{"formula": "O interstitial in amorphous InGaZnO₄", "case": "at a site where it rests at charge 0 as a peroxide ion, with O bonded to Ga at 2.04 Å, Zn at 2.16 Å, In at 2.27 Å, and O bonded to Ga at 2.06 Å, Ga at 2.15 Å, In at 2.42 Å", "xc": "DFT-r2SCAN", "remark": "a learned potential made the glass; not checked against measurements, and a related check on crystals missed; one site in one model", "transition level above valence band (0/-2) [eV]": 0.83}
{"formula": "3C-SiC", "sg": "F-43m", "case": "O on C's site, in its lowest form at each charge", "xc": "DFT-r2SCAN", "remark": "one charge would lose its carrier to a band; not checked against measurements", "transition level above valence band (+1/0) [eV]": 1.87, "pressure coefficient of the transition level's height above the valence band (+1/0) [meV/GPa]": 9, "pressure coefficient of the transition level's depth below the conduction band (+1/0) [meV/GPa]": -12}
{"formula": "β-trisilicon tetranitride", "case": "Hg substituting for Si, net magnetization 2 μB (q = 0), 1 μB (q = -1)", "xc": "HISS", "remark": "this method missed its lab check", "transition level above valence band (0/-1) [eV]": 1.27, "transition level below conduction band (0/-1) [eV]": 5.36}
{"formula": "chromium ad-atom on a free-standing single sheet of hexagonal BN", "xc": "r2SCAN+rVV10", "remark": "such values missed their lab check", "transition level above valence band (+1/0) [eV]": 1.09, "transition level relative to the vacuum level (+1/0) [eV]": -4.95}
{"formula": "Mo-site Ru paired with a neighbouring S vacancy in free-standing ML 2H-MoS₂", "xc": "r2SCAN+rVV10+SOC", "remark": "such values missed their lab check", "transition level above valence band (+1/0) [eV]": 0.23, "transition level below conduction band (+1/0) [eV]": 1.50, "transition level relative to the vacuum level (+1/0) [eV]": -5.89, "transition level above valence band (0/-1) [eV]": 1.58, "transition level below conduction band (0/-1) [eV]": 0.14, "transition level relative to the vacuum level (0/-1) [eV]": -4.54}
{"formula": "N occupying the oxygen site in amorphous 3:2:1 In-Ga-Zn oxide", "case": "at an O site originally bonded to Ga at 1.88 Å, Zn at 2.15 Å, In at 2.17 Å, Ga at 2.25 Å", "xc": "DFT-HSE06", "remark": "a learned potential made the glass; not checked against measurements, and a related check on crystals missed; one site in one model", "transition level above valence band (+1/-1) [eV]": 1.26}
{"formula": "Fe-for-W substitution in a freestanding 2H-phase WSe₂ monolayer", "xc": "dielectric-dependent range-separated hybrid r2SCAN", "remark": "such values missed their lab check", "transition level above valence band (+1/0) [eV]": 0.47, "transition level below conduction band (+1/0) [eV]": 2.11, "transition level relative to the vacuum level (+1/0) [eV]": -5.30, "transition level above valence band (0/-1) [eV]": 1.54, "transition level below conduction band (0/-1) [eV]": 1.04, "transition level relative to the vacuum level (0/-1) [eV]": -4.23}
{"formula": "CuAu-ordered GaAlAs2", "sg": "P-4m2", "case": "H on As's site, an ordered alloy", "xc": "DD-RSH-CAM", "transition level above valence band (+2/0) [eV]": 0.70, "transition level below conduction band (+2/0) [eV]": 1.33, "transition level above valence band (0/-2) [eV]": 1.44, "transition level below conduction band (0/-2) [eV]": 0.59}
{"formula": "hexagonal lanthanum sesquioxide", "sg": "P3̄m1, trigonal", "case": "Ni at an interstitial site", "xc": "DD-RSH-CAM", "remark": "a lower state may be missing; less sure for a partly filled d or f shell; r2SCAN misplaces the host's 4f levels; the host's gap may be too wide; this method missed its lab check", "transition level above valence band (0/-1) [eV]": 5.58, "transition level below conduction band (0/-1) [eV]": 0.70}
{"formula": "Cl on Se's site in free-standing monolayer SnSe (puckered)", "xc": "rev-vdW-DF2", "remark": "a shallow level, mostly set by the cell's size; depends on the cell's size; one charge is never the lowest in HSE06 (negative U); such values missed their lab check", "transition level above valence band (+1/0) [eV]": 0.82, "transition level below conduction band (+1/0) [eV]": 0.19, "transition level relative to the vacuum level (+1/0) [eV]": -3.71}
{"formula": "cubic gallium monoarsenide", "case": "Ru at an interstitial site", "xc": "DD-RSH-CAM", "remark": "a lower state may be missing; spin-orbit coupling matters here, and is left out; less sure for a partly filled d or f shell; this method missed its lab check", "transition level above valence band (+1/0) [eV]": 0.51, "transition level below conduction band (+1/0) [eV]": 1.06}
{"formula": "zinc-blende indium monoantimonide", "sg": "F4̄3m, cubic", "case": "Sn substituting for Sb", "xc": "r2SCAN+rVV10 with HSE06 band edges", "remark": "an unsure finite-size correction; spin-orbit coupling matters here, and is left out; may be too deep; only probably shallow; this method missed its lab check", "transition level above valence band (0/-1) [eV]": 0.07, "transition level below conduction band (0/-1) [eV]": 0.29}
{"formula": "zinc-blende SiGe", "sg": "F-43m", "case": "interstitial vanadium (V, which isn't a vacancy), an ordered alloy, net spin 4 μB at charge +1 and 3 μB at charge 0, in a metastable form at charge 0", "xc": "DFT-HSE06", "remark": "a lower electronic state was found; one charge would lose its carrier to a band", "transition level above valence band (+1/0) [eV]": 1.13, "transition level below conduction band (+1/0) [eV]": -0.04}
{"formula": "B-ditantalum pentoxide", "sg": "C2/c, monoclinic", "case": "Cr at an interstitial site", "xc": "DD-RSH-CAM", "remark": "a lower state may be missing; less sure for a partly filled d or f shell; this method missed its lab check", "transition level above valence band (+3/0) [eV]": 4.93, "transition level below conduction band (+3/0) [eV]": 0.72}
{"formula": "oxygen interstitial defect in amorphous In-Ga-Zn oxide of metal composition In:Ga:Zn = 2:3:1", "case": "at a site where it rests at charge 0 as a peroxide ion, with O bonded to In at 2.12 Å, In at 2.19 Å, and O bonded to Ga at 2.00 Å, Ga at 2.03 Å", "xc": "DFT-HSE06", "remark": "a learned potential made the glass; not checked against measurements, and a related check on crystals missed; one site in one model", "transition level above valence band (0/-2) [eV]": 1.53}
{"formula": "rhombohedral YOF", "sg": "R-3m", "case": "interstitial H", "xc": "DFT-HSE06", "remark": "a lower state may be missing; the host's gap may be too narrow", "transition level above valence band (+1/-1) [eV]": 4.00, "transition level below conduction band (+1/-1) [eV]": 2.63}
{"formula": "antimony adatom on a free-standing trigonal-prismatic (2H) MoSe₂ monolayer", "xc": "DFT-HSE06", "remark": "such values missed their lab check", "transition level above valence band (+1/0) [eV]": 0.46, "transition level below conduction band (+1/0) [eV]": 1.52, "transition level relative to the vacuum level (+1/0) [eV]": -5.26}
{"formula": "monoclinic HfO2", "sg": "P21/c", "case": "Se on O's site, on the O site with 3 Hf neighbours at a mean 2.08 Å, net spin 1 μB at charge +3 and 0 μB at charge +2", "xc": "DD-r2SCAN", "remark": "it has rearranged away from the named sites; one charge is never the lowest (negative U)", "transition level above valence band (+3/+2) [eV]": 1.64, "transition level below conduction band (+3/+2) [eV]": 4.94}
{"formula": "Sb on In's site beside a vacancy of Se in free-standing monolayer InSe", "xc": "r2SCAN+rVV10+SOC", "remark": "such values missed their lab check", "transition level above valence band (+2/+1) [eV]": 0.02, "transition level below conduction band (+2/+1) [eV]": 2.03, "transition level relative to the vacuum level (+2/+1) [eV]": -6.22, "transition level above valence band (+1/0) [eV]": 0.46, "transition level below conduction band (+1/0) [eV]": 1.59, "transition level relative to the vacuum level (+1/0) [eV]": -5.79}
{"formula": "hafnium(IV) silicate (HfSiO₄)", "sg": "I4₁/amd, tetragonal", "case": "Al substituting for Si, net magnetization 2 μB (q = +1), 1 μB (q = 0)", "xc": "HISS", "remark": "the same atoms are lower as another defect; this method missed its lab check", "transition level above valence band (+1/0) [eV]": 0.77, "transition level below conduction band (+1/0) [eV]": 7.43}
{"formula": "O on an outer site of N in free-standing monolayer WSi2N4", "xc": "r2SCAN+rVV10", "remark": "one charge is never the lowest in HSE06 (negative U); such values missed their lab check", "transition level above valence band (+1/0) [eV]": 1.74, "transition level below conduction band (+1/0) [eV]": 0.51, "transition level relative to the vacuum level (+1/0) [eV]": -3.48, "transition level above valence band (0/-1) [eV]": 1.66, "transition level below conduction band (0/-1) [eV]": 0.58, "transition level relative to the vacuum level (0/-1) [eV]": -3.56}
{"formula": "alpha-diarsenic triselenide", "case": "Na substituting for As, 4e site, 3-fold Se coordination, ⟨d⟩ = 2.42 Å", "xc": "DFT-HSE06", "transition level above valence band (+2/0) [eV]": 0.53, "transition level below conduction band (+2/0) [eV]": 1.53, "transition level above valence band (0/-2) [eV]": 1.37, "transition level below conduction band (0/-2) [eV]": 0.69}
{"formula": "a vacancy of Hf in free-standing monolayer 1T-HfS2", "xc": "r2SCAN+rVV10+SOC", "remark": "such values missed their lab check", "transition level above valence band (0/-2) [eV]": 1.15, "transition level below conduction band (0/-2) [eV]": 0.41, "transition level relative to the vacuum level (0/-2) [eV]": -5.49}
{"formula": "cubic dysprosium sesquioxide", "case": "W at an interstitial site", "xc": "G0W0@r2SCAN + r2SCAN relaxation energies", "remark": "a lower state may be missing; spin-orbit coupling matters here, and is left out; less sure for a partly filled d or f shell; the host's gap may be too narrow; not converged with the cell's size; not checked against measurements", "transition level above valence band (+1/0) [eV]": 4.39}